Computed values

formula  system  functional  remark  result
oxygen interstitial close to the amorphous HfO2/amorphous InGa3Zn2O8 interface  0.3 Å past interface 1 into the amorphous InGa3Zn2O8, for q = +1 bound to 1 O + 2 Zn, for q = -2 bound to 2 Hf + 2 Zn  TASK  one site in one model; includes a wider rearrangement of the stack; the same calculation in HSE06 missed its lab check  effective correlation energy U_eff at charge state -1 -0.99 eV
substitutional C on the Si site near the SiO2/4H-SiC(11-20) interface  in 4H-SiC, 6.8 Å from interface 1, site coordinated by 4 C  r2SCAN meta-GGA  one site in one model; the same calculation in HSE06 missed its lab check  effective correlation energy U_eff at charge state 0 4.01 eV
gallium on the silicon site near the interface of SiO2 on polar-face Al0.25Ga0.75N  2.3 Å deep in a-SiO2 beyond interface no. 1 (metal-polar Al0.25Ga0.75N(0001)), site bound to 4 O  r2SCAN meta-GGA  one site in one model; includes a wider rearrangement of the stack; involves a charge at which the stack's own anions bond to each other; not converged with the cell's size; the same calculation in HSE06 missed its lab check  effective correlation energy U_eff at charge state 0 -0.10 eV
an O vacancy near the interface of amorphous Al2O3 on bixbyite In2O3(001)  3.0 Å into the amorphous Al2O3 from interface 1, at a site bonded to 3 Al  TASK  one site in one model; not converged with the cell's size; a lower structure may be missing; the same calculation in HSE06 missed its lab check  effective correlation energy U_eff at charge state +1 -2.05 eV
Si_i point defect near the SiO2-on-Si3N4 interface  1.8 Å into the amorphous SiO2 from interface 1, bonded to 1 N + 2 O + 1 Si at charge +2, bonded to 2 O + 2 Si at charge 0  r2SCAN meta-GGA  one site in one model; includes a wider rearrangement of the stack; the defect moves or rebonds away from this site; not converged with the cell's size; the same calculation in HSE06 missed its lab check  effective correlation energy U_eff at charge state +1 -0.54 eV
interstitial O near the interface of amorphous HfO2 on monolayer WSe2  0.2 Å into the monolayer WSe2 from interface 1, bonded to 1 Hf + 1 Se at charge 0, bonded to 3 Hf at charge -2  TASK  one site in one model; the defect moves or rebonds away from this site; its depth differs with its charge; the same calculation in HSE06 missed its lab check  effective correlation energy U_eff at charge state -1 -3.14 eV
Ga vacancy near the SiO2 interface on both polar faces of GaN  5.9 Å into GaN from interface 1, Ga-face GaN (0001) / SiO2, 4-fold N coordination  HISS  one site in one model; the defect moves or rebonds away from this site; not converged with the cell's size; an unsure charge correction; a broken-symmetry spin state; the same calculation in HSE06 missed its lab check  effective correlation energy U_eff at charge state +2 -1.13 eV
C interstitial near the Al2O3/4H-SiC(0001) interface  2.8 Å into the amorphous Al2O3 from interface 1, the Si face, (0001), of 4H-SiC against Al2O3, bonded to 1 Al + 2 O at charge +2, bonded to 2 Al + 1 H + 1 O at charge -2  TASK  one site in one model; its rebonding leaves an atom further out short of a bond; the defect moves or rebonds away from this site; the same calculation in HSE06 missed its lab check  effective correlation energy U_eff at charge state 0 1.02 eV; effective correlation energy U_eff at charge state -1 0.86 eV
P-site vacancy close to the Al2O3/InP(001) interface (In-terminated substrate)  7.9 Å into the InP from interface 2, the lower cation-terminated (001) face of InP against Al2O3, at a site bonded to 4 In  HSE06 hybrid DFT  one site in one model; this method missed its lab check  effective correlation energy U_eff at charge state +2 -0.33 eV; effective correlation energy U_eff at charge state +1 0.98 eV; effective correlation energy U_eff at charge state 0 -0.22 eV